DFT results

Within PET-OMat-S (machine-learned potential), NiAs-type PtSn (P63/mmc) (+2.25% biaxial strain in the (11-20) plane, other dimensions held) is found to have an energy relative to the unstrained structure of 17.29 meV/atom and a direction-averaged in-plane stress σip (positive for tension) of 5.439 GPa.
tetragonal GePtO₄ (I4₁md) was studied in PBEsol, where its lowest zone-center optical phonon frequency (negative if imaginary) equals -36.79 cm-1.
monoclinic Sn₂SSe₃ (C2/m) (C2/m order with 39% unlike pairs) was studied in HSE06+D3(BJ), where its calculated band-gap energy equals 2.4 eV.
tetragonal perovskite barium titanate was studied in HSE06, where its calculated Eg (direct) equals 3.841 eV. Measurements on it find a smallest direct gap of 3.05 eV (298 K, optical absorption).